{"compound": "amorphous SiBCN with 8 at.% H (Si28B24N54C8H10 model)", "system": "reaction Si-N + CH3OH → Si-OCH3 + H-N of one molecule with one Si-N bond, at one 1.77 Å bond picked for a low transition state, with the attacked Si bonded to 3 N and 1 C, and the leaving N to 1 H, 1 B and 1 Si at angles of 108° and 146° to the bond", "method": "r²SCAN+rVV10", "remark": "this method missed its lab check on reaction energies; the glass is a bond-switching model; other bonds change too; this glass's gap and easiest reactions may be those of defects", "ΔG of reaction at 25 °C, 1 bar per gas [eV]": -1.03, "ΔG of reaction at 400 °C, 1 bar per gas [eV]": -0.34, "ΔG of reaction at 900 °C, 1 bar per gas [eV]": 0.54}
{"compound": "Ta3N5 (amorphous)", "system": "reaction Ta-N + H2S → Ta-SH + H-N of one molecule with one Ta-N bond, for cleavage of one 1.94 Å bond chosen for its low final-state energy, with attack on Ta bound to 5 N and the leaving N bridging 3 Ta at 100° and 102° to the cleaved bond", "method": "r²SCAN+rVV10", "remark": "this method missed its lab check on reaction energies; a learned potential made the glass; other bonds change too; the search is unsure in glasses with a metal; the molecule falls apart with no barrier; the attacked bond doesn't fully break", "ΔG of reaction at 25 °C, 1 bar per gas [eV]": 0.26, "ΔG of reaction at 400 °C, 1 bar per gas [eV]": 0.92, "ΔG of reaction at 900 °C, 1 bar per gas [eV]": 1.76}
{"compound": "phosphosilicate glass with one P to eight Si (modelled as Si32P4O74)", "system": "reaction P-O + H2S → P-SH + H-O of one molecule with one P-O bond, at one 1.58 Å bond picked for a low transition state, with the attacked P bonded to 4 O, and the leaving O to 1 P and 1 Si at an angle of 143° to the bond", "method": "r²SCAN+rVV10", "remark": "this method missed its lab check on reaction energies; the glass is a bond-switching model", "ΔG of reaction at 25 °C, 1 bar per gas [eV]": 0.54, "ΔG of reaction at 400 °C, 1 bar per gas [eV]": 1.14, "ΔG of reaction at 900 °C, 1 bar per gas [eV]": 1.90}
{"compound": "GeO2 (amorphous)", "system": "reaction Ge-O + HCl → Ge-Cl + H-O of one molecule with one Ge-O bond, a single typical 1.74 Å bond between the attacked Ge (bound to 4 O) and the leaving O (bound to 2 Ge, bond angle 127°)", "method": "r²SCAN+rVV10", "remark": "this method missed its lab check on reaction energies; a learned potential made the glass; the attacked bond doesn't fully break", "ΔG of reaction at 25 °C, 1 bar per gas [eV]": 0.80, "ΔG of reaction at 400 °C, 1 bar per gas [eV]": 1.38, "ΔG of reaction at 900 °C, 1 bar per gas [eV]": 2.13}
{"compound": "hydrogenated amorphous silicon carbide (a-SiC:H, 42 at.% H, Si40C44H60 cell)", "system": "reaction Si-C + H2S → Si-SH + H-C of one molecule with one Si-C bond, for one 1.9 Å bond chosen for a low-energy transition state, attacked Si bonded to 4 C, leaving C bonded to 4 Si at 86°, 121° and 122° to that bond", "method": "r²SCAN+rVV10", "remark": "this method missed its lab check on reaction energies; the glass is a bond-switching model", "ΔG of reaction at 25 °C, 1 bar per gas [eV]": 1.87, "ΔG of reaction at 400 °C, 1 bar per gas [eV]": 2.52, "ΔG of reaction at 900 °C, 1 bar per gas [eV]": 3.33}
{"compound": "amorphous As2Se3", "system": "reaction As-Se + H2 → As-H + H-Se of one molecule with one As-Se bond, at one 2.46 Å bond picked as typical, with the attacked As bonded to 3 Se, and the leaving Se to 1 Se and 1 As at an angle of 108° to the bond", "method": "r²SCAN+rVV10", "remark": "this method missed its lab check on reaction energies; a learned potential made the glass", "ΔG of reaction at 25 °C, 1 bar per gas [eV]": 0.76, "ΔG of reaction at 400 °C, 1 bar per gas [eV]": 1.21, "ΔG of reaction at 900 °C, 1 bar per gas [eV]": 1.79}